When a Hf atom (bonded to 6 O at 2.08 to 2.34 Å; 2.1 Å from the defect's centre; 1.1 Å into the orthorhombic Hf0.5Zr0.5O2 from the interface) at an O vacancy (charge -1; spin moment 1 μB; at the interface) in a stack of orthorhombic-phase (100) Hf₀.₅Zr₀.₅O₂ on top of a-Al₂O₃ is calculated with PBEsol ΔSCF on HSE06 geometries (remark: atoms' shifts narrowly missed their lab check; one small model of the interface; the alloy is an ordered stand-in; includes a move of the unpaired electrons, which photoemission may not show; the frozen core made Hf's shifts 21% too large in test molecules), the ΔEB^final(Hf 4f), screening term only, vs. the same atom without the defect is -0.71 eV.
We ran PBE0-D3(BJ)/SMD//B3LYP-D4 on the reaction of SiF₃(N(CH₃)₂) with HF in water to form CH₃(NHCH₃) and SiF₄ (undissociated molecules at 1 mol/L in pure water, no explicit solvent) (remark: checked against only a few measurements; the continuum hydrates HF too weakly) and found that its reaction free energy at 25 °C is -57.3 kJ mol⁻¹.
We ran GGA-PBEsol on NiAl₃ (space group Pnma, no. 62) (cementite-type structure, axes c < a < b, in tension along [001], other stresses relaxed) and found that its tensile stress (true) at 1% extension is 1.42 GPa, its tensile stress (true) at 2.5% extension is 3.22 GPa, its tensile stress (true) at 5% extension is 6.05 GPa, its tensile stress (true) at 7.5% extension is 8.20 GPa, its tensile stress (true) at 10% extension is 8.88 GPa and its tensile stress (true) at 12.5% extension is 9.59 GPa.
We ran r²SCAN on the 10 non-hydroxyl O atoms (those within 4 Å of the defect) at interstitial H (charge -1; as a hydroxyl; nearest metals Ga at 2.3 Å, Zn at 2.6 Å, Ga at 2.6 Å, In at 2.8 Å and In at 2.8 Å) in amorphous In-Ga-Zn-O (In:Ga:Zn = 2:1:3) (remark: not checked against measurements; a learned potential made the glass; metals trap two of the electrons, and in HSE06 such forms are almost never as stable as charge +1; includes a lasting rearrangement of the glass; without the cell's charged background, about 0.2 eV higher per unit of positive charge) and found that its average initial-state O 1s BE shift vs. the same atoms in the defect-free cell is 0.14 eV.
When an ordered monolayer of the carboxylic acid C13H10O2 (R-COOH → RCOO* + ½ H2, R = biphenyl-4-yl) on bare Rh(111) is calculated with rev-vdW-DF2 (remark: not checked against measurements; a small difference, which magnifies errors), the differential reaction energy per molecule from 3.22 to 4.02 molecules/nm² (negative = favorable) is -2.1 eV and the differential reaction energy per molecule from 4.02 to 4.60 molecules/nm² (negative = favorable) is -1.6 eV.
We ran HSE06 on r2SCAN geometries on a Zn atom (bonded to 5 O; 2.41 Å from the defect) at an O vacancy with one H 2.4 Å away (charge -1; as H on metal; the missing O was bonded to 3 In and 1 Ga; the metals nearest to the vacant site are Ga at 1.4 Å, In at 1.9 Å, In at 2.1 Å, In at 2.5 Å and Ga at 3.4 Å) in InGaZnO₄ (amorphous) (remark: such values missed their lab check; a learned potential made the glass; it may ionize in a larger cell; metals trap two of the electrons, and in HSE06 such forms are almost never as stable as charge +1; the sign means little, as η is near 1) and found that its zinc-67 quadrupolar coupling C_Q is 5.8 MHz.
When Zr(cyclo[CCHCHCHCH])Cl3 adsorbed on Si-terminated ZrSi2(021) (axes c < a < b) is calculated with rev-vdW-DF2, the closest C(ads)–Si(surf) contact is 1.92 Å, the closest C(ads)–Zr(surf) contact is 2.65 Å, the d_max(Zr-C) within the adsorbate is 2.53 Å, the maximum C–C bond distance in the adsorbate is 1.45 Å and the d_max(Zr-Cl) within the adsorbate is 2.39 Å.
We ran LAK on r2SCAN geometries on a Zn atom (bonded to 4 O; 3.66 Å from the defect) at interstitial H (charge -1; as H on metal; nearest metals Zn at 1.6 Å, In at 1.9 Å, Zn at 2.2 Å, Zn at 3.1 Å and In at 3.2 Å) in indium zinc oxide (amorphous, 1 In per 5 Zn) (remark: such values missed their lab check; a learned potential made the glass; usually not the lowest form at this charge; includes a lasting rearrangement of the glass) and found that its zinc-67 quadrupolar coupling C_Q is 25.4 MHz.
When the gas-phase reaction [Zn(OMe)2]2 → 2 Zn(OMe)2 is calculated with a collision-limit estimate on r2SCAN-D4//PBE0-D3(BJ) (remark: not checked against measurements), the upper-limit estimate of log10(k∞ / s⁻¹) at T = 200 °C is 0.8, the upper-limit estimate of log10(k∞ / s⁻¹) at T = 300 °C is 4.0 and the upper-limit estimate of log10(k∞ / s⁻¹) at T = 400 °C is 6.2.
We ran r2SCAN with HSE06 band edges on Pb on Al's site in MgAl2O4 spinel (space group Fd-3m) (in the growth that favours it most, with chemical potentials relative to the elements of -1.39 eV for Pb and -6.77 eV for Al) (remark: an unsure finite-size correction; not checked against measurements) and found that its defect formation energy of the -3 charge state for EF at the valence band edge is 22.04 eV.
We ran rev-vdW-DF2 on an antiparallel bilayer of H-WTe2 on ZrS2 in AbC BaB stacking (sites lettered from the bottom, anions in capitals, strained to a common lattice) (remark: not checked against measurements; rough, as the gap is nearly or fully closed) and found that its Δφ (electrostatic potential in vacuum, above minus below) is 479.2 mV, its rigid-layer shear (C) mode frequency is 10.4 cm-1 and its ω_LBM (rigid layers) is 31.1 cm-1.
We ran LAK on r2SCAN geometries on an In atom (with a share of the trapped electrons; neighbours O at 2.10, 2.15 and 2.34 Å; nearest metal In at 2.91 Å; 3.73 Å from the defect) at interstitial H (charge -1; as a hydroxyl; nearest metals Zn at 2.4 Å, In at 2.5 Å, Zn at 2.6 Å, In at 2.7 Å and Zn at 2.7 Å) in indium zinc oxide (amorphous, 1 In per 2 Zn) (remark: such values missed their lab check, which had only other elements; a learned potential made the glass; it may ionize in a larger cell; metals trap two of the electrons, and in HSE06 such forms are almost never as stable as charge +1) and found that its C_Q (e²qQ/h) of ¹¹⁵In is 317 MHz and its EFG asymmetry parameter η is 0.54.
When the etch reaction of SiH(OH)₂-SiH₃ with NH₄⁺/F⁻ (silicon cluster model, Si-Si bond breaking, aqueous) (3 further explicit waters, etchant at 1 mol/L, its parts already together, associative path) is calculated with r2SCAN-D4/SMD//B3LYP-D4 (remark: this method missed its lab check), the ΔGRC relative to isolated reactants (T = 25 °C) is 1.1 kJ mol⁻¹, the first transition-state free energy referenced to the reactants at infinite separation (silicon–fluorine bond formation, 25 °C) is 35.4 kJ mol⁻¹, the relative Gibbs energy of intermediate 1 (adduct, 25 °C, separated reactants = 0) is 24.2 kJ mol⁻¹, the ΔG_TS2 (Si-Si breaking, T = 25 °C, relative to the free reactants) is 46.8 kJ mol⁻¹, the ΔG(IM2) relative to isolated reactants (bond cleaved, new group on central atom, T = 25 °C) is 20.2 kJ mol⁻¹ and the Gibbs free energy change from the separated reactants to the product complex at 25 °C is -92.1 kJ mol⁻¹.
We ran r2SCAN on HSE06 geometries on Hᵢ–Fe_Ga in beta-Ga₂O₃ (space group C2/m, no. 12) (charge 0, spin 2, on the Ga site with 6 O at a mean 2.00 Å, about C1 symmetry, nucleus: Ga with 4 O at 1.81 to 1.86 Å, 3.38 Å from the atom with the most spin) (remark: the isotropic part lacks core polarization; in a test radical the isotropic part was over 25% off the all-electron value) and found that its Fermi contact term for ⁶⁹Ga is 12.4 MHz and its ⁶⁹Ga anisotropic hyperfine parameter b (A∥ = a + 2b) is 0.72 MHz.
We ran ωB97X-D3(BJ) on the product complex for the gas-phase ligand-exchange reaction SnCl₂ + In(CH₃)₃ → Sn(CH₃)Cl + In(CH₃)₂Cl (singlet) and found that its distance between the Sn and Cl atoms whose bond is broken in the reaction is 2.58 Å, its Sn-Cl Mayer bond order (bond broken by the reaction) is 0.53, its distance between the In and C atoms whose bond is broken in the reaction is 4.07 Å, its In-C Mayer bond order (bond broken by the reaction) is 0.00, its Sn-C bond distance (bond that forms during the reaction) is 2.17 Å and its Mayer bond order of the new Sn–C bond made by the reaction is 1.06.
When Co (space group P63/mmc) (under a constant hydrostatic pressure of 4 GPa, in tension along [0001], other stresses relaxed, stress and strain counted from the hydrostatic state) is calculated with GGA-PBEsol, the stiffness of the softest long-wavelength acoustic mode at a tensile strain of 7.5% is 63.5 GPa and the stiffness of the softest long-wavelength acoustic mode at a tensile strain of 10% is 49.0 GPa.
When an Al atom (bonded to 3 C, and to N of the surface) of intact adsorbed AlEt3 on clean β-Si₃N₄(0001) surface (coverage 0.67 per nm²) is calculated with HSE06 ΔSCF on r2SCAN+rVV10 geometries (remark: its lab check passed, but had no case like this; the surface is metastable, as it has a lower form; its calibration, in a metal, may not carry over; at best metastable, as a reacted form is lower), the Al 2p3/2 core ionization energy (relative to the vacuum level of the surface with no adsorbate, calibrated using one experimental peak) is 79.34 eV.
When Crᵢ–B_Si in diamond cubic Si (space group Fd-3m, no. 227) (net spin 4 μB at charge +1 and 5 μB at charge 0) is calculated with r²SCAN (remark: one charge would lose its carrier to a band; this method missed its lab check), the trap level Et − Ev (+1/0) is -0.04 eV and the donor ionization energy (+1/0) is 0.81 eV.
We ran HSE06-D3(BJ) on r2SCAN+rVV10 geometries on a bilayer of H-MoSeTe (Se-Mo-Te from the bottom) in AbA AcA stacking (sites lettered from the bottom, anions in capitals) (remark: not checked against measurements) and found that its Δφ (electrostatic potential in vacuum, above minus below) is 1547.6 mV.
When the etch step (*O)SiF3 + HCl(g) → *OH + SiClF3(g) (HCl breaking the last Si-O back bond; once the site has reacted with 2 HF; the site also has a dative bond to *NH2) on a-Si₂N₂O (1.7 NH₂ nm⁻², 3.4 OH nm⁻², 3.4 NH nm⁻²) (at the Si that starts bonded to F at 1.64, F at 1.64, F at 1.67, N at 1.75 and O at 1.77 Å, whose 1.77 Å bond breaks, 1.18 nm² cell) is calculated with transition-state theory on HSE06-D3(BJ)//r2SCAN+rVV10 (remark: r2SCAN+rVV10 missed its lab check on barriers; a higher saddle may lie on the way; its edge-sharing tetrahedra may be unusually reactive; one patch of a glass that a learned potential made; one site of one small amorphous model; the reference surface relaxed to a lower form; the surface is metastable, as it has a lower form), the log base 10 of the number of barrier crossings per second per open site from the gas at 25 °C and 1 Torr is -36.9, the log base 10 of the number of barrier crossings per second per open site from the gas at 250 °C and 1 Torr is -20.1 and the log base 10 of the number of barrier crossings per second per open site from the gas at 600 °C and 1 Torr is -11.1.
We ran r2SCAN ΔSCF on r2SCAN+rVV10 geometries on a C atom (in C3H9O4Si; bonded to 3 H and C) of the adsorbed product of the step O-SiHMe(OEt)* + O3 → O-SiMe(OEt)(OOOH)* (earlier: SiHMe(OEt)2 binds at O-H and loses OEt as EtOH) on α-cristobalite SiO₂(101) with 4.9 Q³ silanols/nm² (coverage 0.61 per nm²) (remark: its lab check passed, but had no case like this; the product may have lower forms) and found that its C 1s core ionization energy (relative to the vacuum level of the surface with no adsorbate, calibrated using one experimental peak) is 290.53 eV.
When an O atom (bonded to 3 Ga; 3.22 Å from the defect) at interstitial H (charge -1; as H on metal; nearest metals Ga at 1.6 Å, Ga at 2.7 Å, Ga at 2.9 Å, Zn at 3.2 Å and Zn at 3.4 Å) in amorphous In-Ga-Zn-O (In:Ga:Zn = 1:2:1) is calculated with HSE06 on r2SCAN geometries (remark: such values missed their lab check; a learned potential made the glass; usually not the lowest form at this charge), the oxygen-17 quadrupolar coupling C_Q is 6.03 MHz.
We ran HSE06 on Hᵢ–Sn_Hf in monoclinic HfO₂ (net spin 0 μB at charge -1 and 1 μB at charge -2, in a metastable form at charge -1) (remark: one charge is never the lowest (negative U); the pair isn't bound at some charges; from an extrapolated curve; such values missed their lab check) and found that its structural relaxation energy of the q = -2 state from the atomic positions of the q = -1 state is 1.16 eV and its Huang–Rhys factor in charge state -2, starting from the geometry of charge state -1 is 28.
When polar o-HfO₂ co-doped on the cation sublattice with Mg (6.25%) and W (6.25%) (stress-free, one quasi-random Hf28Mg2W2O64 cell, uniform polarization reversal with the polar and spacer layers swapping roles) is calculated with HSE06 on r2SCAN+rVV10 geometries (remark: not checked against measurements; may be too low, as this method's own top may lie elsewhere), the polarization reversal barrier is 27.5 meV per formula unit.